DFT results

r2SCAN+rVV10 run on densified vitreous SiO2, reaction Si-O + NH3 → Si-NH2 + H-O of one molecule with one Si-O bond, before the molecule arrives, at one 1.65 Å bond selected for its low-energy transition state, attacked Si coordinated to 4 O, leaving O to 2 Si at 123° to that bond (remark: the glass is a bond-switching model) finished: attacked-Si Bader charge = 3.26 e, AIM charge on the departing oxygen atom = -1.62 e
LAK on r2SCAN geometries run on glassy In2O3, O atom (bonded to 4 In; 3.17 Å from the defect) at interstitial H (charge -1; as H on metal; nearest metals In at 1.9 Å, In at 2.7 Å, In at 2.9 Å, In at 3.1 Å and In at 3.2 Å) (remark: such values missed their lab check; a learned potential made the glass; usually not the lowest form at this charge) finished: electric quadrupole coupling constant C_Q of the O-17 nucleus = -1.70 MHz